amorphous In-Zn-O with In:Zn = 2:1, In atom (bonded to 6 O at 2.13 to 2.41 Å), defect-free, quenched sample 7 by LAK on r2SCAN geometries (remark: such values missed their lab check, which had only other elements; a learned potential made the glass) -> quadrupole coupling constant C_Q of ¹¹⁵In 134 MHz
amorphous In-Zn oxide (In:Zn = 5:1), In atom (bonded to 6 O; 3.82 Å from the defect) (the higher in coupling of 2 such) at an O vacancy (charge 0; the missing O was bonded to 3 In; nearest metals In at 2.3 Å, In at 2.3 Å, In at 2.4 Å, In at 2.8 Å and In at 3.2 Å) by DFT-r2SCAN (remark: such values missed their lab check, which had only other elements; a learned potential made the glass; the sign means little, as η is near 1) -> quadrupole coupling constant C_Q of ¹¹⁵In -166 MHz, EFG asymmetry parameter η 0.95
a-In2O3, In atom (bonded to 5 O at 2.08 to 2.16 Å), defect-free, quenched sample 7 by r2SCAN with semicore states (remark: such values missed their lab check, which had only other elements; a learned potential made the glass) -> quadrupole coupling constant C_Q of ¹¹⁵In 189 MHz
a-In–Ga–Zn–O with cation ratio In:Ga:Zn = 3:1:1, In atom (bonded to 6 O; 2.71 Å from the defect) at an O vacancy holding two H (charge +2; as one H on metal and a hydroxyl; the missing O was bonded to 4 In; nearest metals In at 2.1 Å, In at 2.5 Å, In at 2.6 Å, In at 3.1 Å and In at 3.7 Å) by HSE06 on r2SCAN geometries (remark: such values missed their lab check, which had only other elements; a learned potential made the glass; the sign means little, as η is near 1) -> quadrupole coupling constant C_Q of ¹¹⁵In 228 MHz
amorphous In-Ga-Zn oxide (In:Ga:Zn = 4:1:1), In atom (with a share of the trapped electrons; neighbours O at 2.11, 2.12, 2.17 and 2.17 Å; nearest metal In at 2.94 Å; 1.87 Å from the defect) at an O vacancy (charge 0; the missing O was bonded to 2 In and 1 Ga; nearest metals In at 1.3 Å, In at 1.9 Å, Ga at 2.6 Å, Zn at 3.1 Å and In at 3.9 Å) by LAK on r2SCAN geometries (remark: such values missed their lab check, which had only other elements; a learned potential made the glass) -> quadrupole coupling constant C_Q of ¹¹⁵In 152 MHz, EFG asymmetry parameter η 0.65
amorphous In-Ga-Zn oxide (In:Ga:Zn = 10:1:1), In atom (bonded to 5 O at 2.05 to 2.24 Å), defect-free, quenched sample 6 by LAK on r2SCAN geometries (remark: such values missed their lab check, which had only other elements; a learned potential made the glass) -> quadrupole coupling constant C_Q of ¹¹⁵In -133 MHz